Computed values

[r2SCAN+rVV10] bare m-ZrO2(001), etch step *ZrF3 + HF(g) → *ZrF3-F + H (on 1 F) (HF splitting its H-F bond; once the site has reacted with 3 HF), 1.07 nm² surface cell (remark: the surface is metastable, as it has a lower form; so low a frequency is only rough): TS imaginary frequency (lower bound) = 99 cm^-1